Simulation summary

## gas-phase reaction In(NMe2)2(OH) → In(NMe2)2 + OH
CCSD(T)//PBE0-D3(BJ) results
remark: not checked against measurements; the program warned about an electronic state
bond dissociation energy at 298 K (as an enthalpy): 359.5 kJ/mol